| Crystal | Space group | Case | Functional | Density of states within about 0.4 eV of the Fermi level [states/eV per atom] |
|---|---|---|---|---|
| monoclinic CaAg₂Cu₉ | C2/m | neutral Ag vacancy (VAg), 36-atom cell | HSEsol | 0.265 |
| triclinic SrMg₉Pd₃ | P1̄ | neutral Pd vacancy (VPd) (next to 8 Mg and 2 Pd), 26-atom cell | r²SCAN | 0.451 |
| WC-type NbN | P-6m2 | - | WC | 0.160 |
| tetragonal YSc₂GaN | P4/mmm | neutral interstitial O atom (Oᵢ), 30-atom cell | PBEsol | 0.429 |